CrVO$_3$ in R32, no. 155 | r²SCAN+U | cell volume per atom 9.9 Å^3/atom